K2PtBr6 in Fm-3m, at 2 GPa by PBE -> atomic volume 29.2 Å3/atom